compound, theory, remark, bond dissociation energy at 0 K [eV]
reaction AlF(OH)(g) → AlF(g) + OH(g), B2GP-PLYP-D3(BJ)//ωB97X-D3(BJ), not checked against measurements, 3.33
gas-phase dissociation MoO(OMe) → MoO + OCH3, ωB97M-V//ωB97X-D3(BJ), not checked against measurements, 4.45